First-principles data

Ca2Cu2Sn (Immm)
functional: r2SCAN
450 nm reflectance: 50 %
550 nm reflectance: 60 %
633 nm reflectance: 66 %
650 nm reflectance: 67 %

Rb$_{2}$Tl$_{3}$NpO$_{6}$ (#12), Mössbauer signal from 237Np nuclei
functional: r2SCAN
Np Mössbauer isomer shift with respect to NpAl$_{2}$: -81 mm/s
nuclear quadrupole coupling constant of neptunium: -68.55 mm/s
Np-site V$_{zz}$: -35.0 ×10²¹ V/m²
EFG asymmetry (Np): 0.17